{"formula": "K2CrPu3O12", "sg": "No. 8", "xc": "r2SCAN+U", "mean atomic volume [Å^3/atom]": 17.1}
{"formula": "V3Ru", "sg": "No. 225", "xc": "r²SCAN", "ε′(633 nm)": -3.8, "imaginary part of the relative permittivity at 633 nm": 35}
{"formula": "Co2AuS4", "sg": "No. 227", "xc": "r²SCAN", "shear modulus [GPa]": 37.7, "elastic modulus [GPa]": 103, "Poisson's ratio ν": 0.36, "crystal density [g/cm^3]": 6.52, "bulk modulus of elasticity [GPa]": 123, "elastic anisotropy index Aᵁ": 0.01}
{"formula": "KLiAgF6", "sg": "No. 5", "xc": "r²SCAN", "computed energy gap [eV]": 0.72}